First-principles data

At the r2SCAN level, the (100) facet of InGa2P3 (C2) (5.9 Å film) shows an electron affinity of 4.60 eV.